DFT results

Calculations on Sr4MgZn3 in I4/mmm with PBEsol yield an average volume per atom of 30 Å³ per atom.

With HSE06, we obtain for CaSe in P63/mmc an average volume per atom of 32 Å³ per atom.

With PET-OMAD-S+D3(BJ) (machine-learned potential), we obtain for Bi3SbS2Te4 in Pm an average volume per atom of 28 Å³ per atom.

Calculations on LaAuO in R-3m with r²SCAN+D3(BJ)-ATM yield an average volume per atom of 21 Å³ per atom.

With SevenNet-0 (machine-learned potential), we obtain for Co4Ni2Zn2C in P4/mmm an average volume per atom of 11 Å³ per atom.

With PET-MAD-S 1.6 (machine-learned potential), we obtain for Pd4Au4Ag in I4/mmm an average volume per atom of 16 Å³ per atom.

Calculations on Co3PtAl4 in R3 with PET-OMat-S (machine-learned potential) yield an average volume per atom of 13 Å³ per atom.

Calculations on TaNb4Mo5 in P4/mmm with SevenNet-l3i5 (machine-learned potential) yield an average volume per atom of 17 Å³ per atom.

With PET-OMat-S (machine-learned potential), we obtain for ReCr5 in P-1 an average volume per atom of 12 Å³ per atom.

With PET-MAD-S 1.6 (machine-learned potential), we obtain for Ta2NbW2Mo2 in Amm2 an average volume per atom of 17 Å³ per atom.

Calculations on Pd2Au8Ag in C2/m with EAM (force field) yield an average volume per atom of 17 Å³ per atom.

With SevenNet-l3i5 (machine-learned potential), we obtain for MnW3B8 in Pm an average volume per atom of 9 Å³ per atom.

With r2SCAN, we obtain for Cu3SbTe2S2 in P1 an average volume per atom of 23 Å³ per atom.

With r2SCAN, we obtain for Pd8Ag in C2/m an average volume per atom of 15 Å³ per atom.

With PBEsol, we obtain for PtNi2Al3 in P-3m1 an average volume per atom of 13 Å³ per atom.

Calculations on Au4InSn2Sb in Pmm2 with PBEsol yield an average volume per atom of 21 Å³ per atom.